Calculated properties

Calculations on BaCaTaNbO6 [F-43m] (+2% uniaxial strain along [001]) with MACE-MPA-0 (machine-learned potential) yield an elastic strain energy of 4.558 meV/atom and a uniaxial stress (+ tensile, − compressive) of 5.186 GPa.
Calculations on aluminum tetraoxycarbide [Cmc21] (+6.75% [010]/[100] shear strain) with PET-OMat-S+D3(BJ) (machine-learned potential) yield an elastic strain energy of 10.85 meV/atom and a shear stress of 4.105 GPa.
With PET-OMAD-S (machine-learned potential), we obtain for indium scandium nitride (In3Sc2N5) [C2/m] (ε_[001] = +2%, uniaxial) an elastic strain energy of 4.462 meV/atom and a uniaxial stress (+ tensile, − compressive) of 5.966 GPa.
With PBEsol, we obtain for CsBrCl2 [P63/mmc] (+1% biaxial strain in the (0001) plane) an elastic strain energy of 0.200 meV/atom and a mean biaxial stress (tension positive) of 0.099 GPa.
Calculations on the Au-Cu compound Au3Cu2 [P-3m1] (ε_[11-20] = +2.4%, uniaxial) with MACE-MPA-0 (machine-learned potential) yield an elastic strain energy of -0.555 meV/atom and a uniaxial stress (+ tensile, − compressive) of -0.043 GPa.
With PET-MAD-S 1.6 (machine-learned potential), we obtain for the Ta-Ti-Mo-Pd compound TaTiMoPd [P4mm] (+1.5% [100]/[001] shear strain) an elastic strain energy of 0.796 meV/atom and a shear stress of 0.965 GPa.
Calculations on Nb6Co7 μ phase (ε_[0001] = +1%, uniaxial) with PET-OMat-S (machine-learned potential) yield an elastic strain energy of 1.116 meV/atom and a uniaxial stress (+ tensile, − compressive) of 2.615 GPa.
Calculations on cesium manganese chloride [Pm-3m] (under biaxial strain of +3% in the (001) plane) with PET-OMat-S (machine-learned potential) yield an elastic strain energy of 7.492 meV/atom and a mean biaxial stress (tension positive) of 1.363 GPa.